Computed values

Within DFT-LDA, ZrMoSi4 in P2 (-1.6% uniaxial strain along [001]) is found to have a density of electronic states g(E) within roughly 0.4 eV on either side of the Fermi level of 0.302 states/eV per atom, a strain energy of 3.380 meV/atom and a uniaxial tensile stress (negative in compression) of -4.714 GPa.
Experimentally, unstrained SiO2 (β-quartz, P6222) has a = 4.999, c = 5.459 Å and a density of 2533 kg/m³ (high-temperature phase). hexagonal SiO<sub>2</sub> in P6<sub>2</sub>22, hexagonal ((10-10) in-plane biaxial strain of +2%) was studied in r2SCAN meta-GGA, where its c-axis length equals 5.655 angstrom, its theoretical density equals 2.388 g/cm^3, its mean nearest-neighbor separation equals 1.616 angstrom, its minimum first-shell distance around O equals 1.614 angstrom, its d<sub>max</sub> from O to its first coordination shell equals 1.622 angstrom and its strain perpendicular to the (10-10) plane equals -2.075 %.
Within DFT (PBEsol), rhombohedral Hf<sub>2</sub>InLiO<sub>6</sub> in R3, rhombohedral (-2% [0001] uniaxial strain) is found to have a mean transverse normal strain of 0.368 %.
cubic Na<sub>3</sub>AsSe<sub>3</sub> in P2<sub>1</sub>3, cubic ((001) in-plane biaxial strain of +2.4%) was studied in DFT (PBEsol) (remark: doubtful), where its CBM effective mass equals 1.69 mₑ.